DFT results

Crystal & Symmetry & Case & Functional & Remark & Result \\
\hline
SrWON2 & P1 & Ce on Sr's site, site 1a at 0.74 0.77 0.75 & r²SCAN with HSE06 band edges & further charges may be stable & zero-phonon energy for hole capture at a centre of charge +1 0.95 eV; Franck–Condon relaxation energy on hole trapping by the +1 charge state 0.32 eV; mean energy of the phonons coupled to hole capture by a centre of charge +1 62 meV; lower limit on the Huang–Rhys factor for hole capture by a center of charge +1 5.2; classical energy barrier for hole capture by multiphonon emission at charge +1 0.31 eV; photoluminescence peak energy for radiative recombination of a valence-band hole with the defect in charge state +1 0.63 eV \\
HfSiO4 & I41/amd & N on O's site next to Si on Hf's site & DFT-r2SCAN & - & minimum energy found with respect to the nearest pair for charge -1 and defect–defect distance 4.04 Å 0.76 eV; minimum energy found with respect to the nearest pair for charge -1 and defect–defect distance 4.24 Å 0.72 eV; minimum energy found with respect to the nearest pair for charge -1 and defect–defect distance 4.35 Å 0.80 eV; minimum energy found with respect to the nearest pair for charge -1 and defect–defect distance 4.53 Å 0.60 eV; minimum energy found with respect to the nearest pair for charge -1 and defect–defect distance 4.89 Å 0.74 eV \\
alpha-Al₂O₃ & - & substitutional Ca impurity at the Al site neighboring a substitutional Y impurity at the Al site & PBE0 & - & (+2/+1) thermodynamic transition level above the valence band edge 0.70 eV; (+1/0) thermodynamic transition level above the valence band edge 0.91 eV; (0/-1) thermodynamic transition level above the valence band edge 1.56 eV \\
Zn₃Se₂S & Cc, No. 9 & (010) surface, top layer Zn₂SeS, then Zn₂Se₂ & DFT-r2SCAN & - & theoretical forbidden gap width at the crystal surface 2.10 eV \\